DD-PBE0 run on V_O in a-In-Ga-Zn-O (In:Ga:Zn = 1:4:1), simulation cell of 174 atoms, sample ID 5 (remark: a learned potential made the glass; not checked against measurements) finished: transition level below conduction band (+2/0, between each charge's most stable site) = 0.66 eV
HSE06 ΔSCF on r²SCAN geometries run on a-InGaZnO4 (cooling rate 270 K/ps), Zn atom (with a share of the trapped electrons; neighbours O at 1.98, 2.12 and 2.14 Å; nearest metal Zn at 2.57 Å; 1.67 Å from the defect) at an O vacancy (charge 0; the missing O was bonded to 1 In and 2 Zn; nearest metals Zn at 1.7 Å, Zn at 1.7 Å, In at 2.5 Å, Ga at 3.6 Å and Zn at 3.6 Å) (remark: not checked against measurements; a learned potential made the glass) finished: core-level Zn 2p binding-energy shift (relative to its element's mean in the defect-free film) = -0.40 eV
transition-state theory on r²SCAN-D4//PBE0-D3(BJ) run on the gas-phase reaction GaEt3 → GaHEt2 + C2H4 (remark: not checked against measurements) finished: log10 of the high-pressure rate constant in s⁻¹ (200 °C) = -1.5, log10 of the high-pressure rate constant in s⁻¹ (300 °C) = 1.0, log10 of the high-pressure rate constant in s⁻¹ (400 °C) = 2.8
RPBE at r²SCAN's lattice run on α-quartz silicon(IV) oxide, carbon–boron complex (CSi–BSi), charge 0, C1 symmetry, local vibrational mode: the 3rd highest of 6 (remark: its lab check passed, but had no case like this) finished: harmonic wavenumber = 1304 cm-1
HSE06 hybrid DFT run on elemental silicon, carbon–tin complex (C(i)–Sn(Si)), charge +1, spin 1/2, about Cs symmetry, nucleus: Si with 4 Si at 2.33 to 2.36 Å, 3.2 Å from the atom with the most spin, mean of 2 alike (remark: sensitive to the k-mesh; rough, as it's sensitive to the k-mesh; the isotropic part lacks core polarization) finished: isotropic ²⁹Si hyperfine coupling a = -30.9 MHz, axial ²⁹Si hyperfine coupling b (A∥ = a + 2b) = -5.21 MHz
rev-vdW-DF2//r²SCAN+rVV10 run on amorphous AlF3, reaction Al* + F* + SiCl4(g) → AlCl* + SiFCl3(g) at a top Al atom (originally bonded to 5 F), in-plane supercell area: 1.39 nm2 (remark: not checked against measurements; one site of one small amorphous model) finished: reaction energy of the ligand's uptake = -0.16 eV
r2SCAN meta-GGA run on NbC [Fm-3m], H trapped at a vacancy of Nb, H next to 1 C finished: Bader charge of H = 0.08 e, Bader volume of H = 3.5 Å³
r²SCAN-D4/SMD//B3LYP-D4 run on the aqueous cleavage of the Si-O bond of Si(OSiH3)2F-OSiH3 (a cluster model of SiO2) by HF with acetic acid, 3 further explicit waters, etchant at 1 mol/L, its parts already together, an alternative to the lowest path found, associative path (remark: this method missed its lab check) finished: Gibbs energy barrier at 25 °C (largest rise from the reactants or any minimum reached first) = 48.2 kJ/mol
harmonic transition-state theory on RPBE//rev-vdW-DF2 run on *AlClI3 → *AlI3 + *Cl on the Al/Ni-terminated NiAl(110) facet (remark: an adsorbate has partly split; no saddle was found on the path) finished: log10 of the forward rate constant in s⁻¹ (200 °C) = 5.5, log10 of the forward rate constant in s⁻¹ (300 °C) = 6.9, log10 of the forward rate constant in s⁻¹ (400 °C) = 8.0
r²SCAN+rVV10 run on 2H-moly disulfide [P63/mmc], chromium interstitial (Cr(i)) finished: Bader charge of the Cr atom (defect charge +2) = 1.31 e, Bader charge of the Cr atom (defect charge +1) = 1.15 e
rev-vdW-DF2 run on HCl* dissociation into Cl* and H* on N-covered Rh(111) (6.0 N atoms nm⁻²), periodic surface cell of 1.01 square nanometres (remark: not checked against measurements; the layer rearranges into a lower form than its reference; the layer has a lower arrangement that the search missed) finished: reaction energy (each species adsorbed separately) = -0.62 eV
scalar-relativistic Hartree-Fock run on isolated system of one neutral nickel atom and one neutral copper atom, spin treatment: unrestricted, state: lowest found (remark: unlike r2SCAN's) finished: net number of unpaired spins (1.6 Å apart) = 3, net number of unpaired spins (1.8 Å apart) = 3, net number of unpaired spins (2 Å apart) = 3
r²SCAN with HSE06 band edges run on alpha-Al2O3 [R-3c], interstitial Ar, in the growth that favours it most, with chemical potentials relative to the elements of 0 eV for Ar (remark: a lower state may be missing; an unsure finite-size correction; not checked against measurements) finished: formation energy with Fermi level at valence band top (charge +3) = 5.97 eV
RPBE run on B at an interstitial site in the Σ9(114)[1-10] symmetric tilt grain boundary of bcc Mo, 1 B atom per 0.21 nm² of GB, loaded normal to the GB at 0 K, lateral dimensions fixed, 36-site bicrystal, minimum width 4.5 Å, GB spacing 14 Å, strain relative to the clean bicrystal length, tension positive finished: normal stress (at 0% strain) = -5.5 GPa, normal stress (at 3% strain) = 6.0 GPa, normal stress (at 6% strain) = 15.3 GPa, normal stress (at 9% strain) = 22.6 GPa, normal stress (at 12% strain) = 28.0 GPa, normal stress (at 15% strain) = 31.8 GPa
rev-vdW-DF2 run on HCOOH adsorbed on Ir(111), with a quarter layer of O in fcc hollows (2×2), coverage 0.98 per nm², intact (remark: not checked against measurements) finished: adsorption energy (negative if bound) = -0.92 eV
RPBE ΔSCF on r²SCAN+rVV10 geometries run on O-terminated TiN(111) (1 ML of O on the sites of the next N layer, with H on one third of the O atoms), surface O atom (bonded to 3 Ti, and to Al of the adsorbate; 0.1 Å above the adsorbate-free surface's top heavy atom) beside intact adsorbed AlMe2Cl, surface coverage 1.08 nm⁻² (remark: its lab check passed, but had no case like this; an idealized termination) finished: core-level O 1s binding energy (from the Fermi level, calibrated to one measured line) = 530.86 eV